First-principles data

- GaSb (F-43m) with Si on 6.25% of the Sb sites (1.1×10²¹ cm⁻³), periodic array of neutral dopants, at the undoped r2SCAN+rVV10 lattice, no spin-orbit coupling: r²SCAN (remark: not checked against measurements) zone-folding-corrected Fermi velocity ratio vF(doped)/vF(undoped band) 0.99, fraction of spectral weight remaining in the unfolded band at the Fermi surface (FS) 99 %, Si-derived fraction of the band at the Fermi level EF 2.8 %, percentage contribution of the replaced atom to the undoped band at the Fermi level 4.7 %
- rutile GeO2 (P42/mnm) with Zr on 4.17% of the Ge sites (1.5×10²¹ cm⁻³), periodic array of neutral dopants, at the undoped r2SCAN lattice, no spin-orbit coupling: HSE06 on r2SCAN geometries (remark: not checked against measurements) doped-to-undoped conduction band velocity ratio at the filling level for one electron per dopant, corrected for supercell band folding 0.92, unfolded CB spectral weight at EF assuming 1 e⁻ per dopant 92 %, relative Zr weight in conduction-band states at the one-electron-per-dopant filling level 1.7 %, pre-doping CB weight on the replaced atom at EF for 1 e⁻ per dopant 2.4 %
- Pmc21 MgZnO2 doped with 1.3×10^21 cm^-3 Ga on Zn sites (6.25% substitution), atomically ordered alloy, neutral dopants on a regular lattice, r2SCAN cell of the dopant-free crystal, SOC off: r²SCAN (remark: not checked against measurements) zone-folding-corrected Fermi velocity ratio vF(doped)/vF(undoped band) 1, fraction of spectral weight remaining in the unfolded band at the Fermi surface (FS) 98 %, Ga-derived fraction of the band at the Fermi level EF 3.8 %, percentage contribution of the replaced atom to the undoped band at the Fermi level 1.9 %
- germanium-doped Zn2SnO4 (P4122) (Ge on 3.12% of Zn sites, 7.7 × 10²⁰ Ge atoms per cm³), neutral impurity under periodic boundary conditions, site surrounded by 6 O, site-symmetry group 2, cell held at the undoped r2SCAN lattice, without spin-orbit coupling: LAK on r2SCAN geometries (remark: not checked against measurements; another form is close in energy, and other methods may prefer it) zone-folding-corrected Fermi velocity ratio vF(doped)/vF(undoped band) 1.01, fraction of spectral weight remaining in the unfolded band at the Fermi surface (FS) 94 %, Ge-derived fraction of the band at the Fermi level EF 2.2 %, percentage contribution of the replaced atom to the undoped band at the Fermi level 0.6 %